We ran r2SCAN+rVV10 on the reaction O-H* + Si3H8 → O-SiH(SiH3)2* + H2 on a-SiO2 (4.1 OH/nm²) (1.45 nm² supercell) (remark: not checked against measurements; one patch of a glass that a learned potential made; the slab has a lower form) and found that its reaction energy from the separated reactants to the adsorbed products is -0.99 eV, its reaction energy including product desorption, relative to the separated reactants is -0.95 eV and its E_des of the gaseous product is 0.04 eV.
We ran RPBE//r2SCAN+rVV10 on the etch step *Hf + *OH + HCl(g) → *Hf-Cl + H2O(g) (HCl turning OH into H2O; once the site has reacted with 1 HCl) on bare monoclinic HfO2(-111) (1.31 nm² cell) (remark: not checked against measurements; other bonds change too) and found that its reaction energy at infinite separation of both reactants and products is 0.01 eV, its ΔE_rxn (separated reactants → separated products, most favourable site found) is -0.02 eV and its desorption energy of the volatile product is 0.19 eV.